DFT results

When interstitial H in amorphous In-Sn oxide (In:Sn = 9:1) (153-atom sample no. 2) is calculated with r²SCAN (remark: a learned potential made the glass; not checked against measurements), the ⟨E⟩ over all O sites minus E of the most stable configuration found, charge state +1 is 0.74 eV and the SD of the energy over all O sites, q = +1 is 0.38 eV.